Calculations on InCl (space group Cmcm) with a calculation of masses (PBEsol's bands fitted to HSE06's, without spin-orbit coupling) yield an electron density-of-states effective mass (HSE06) of 0.48 m_e, a smallest principal electron effective mass (HSE06) of 0.18 m_e, a smallest HSE06-calculated vertical energy difference between the electron band and the next band near the CB edge of 1.34 eV, an assured electron density-of-states effective mass (HSE06) of 0.45 m_e and a limited density-of-states mass md for electrons with the HSE06 hybrid functional of 0.45 m_e.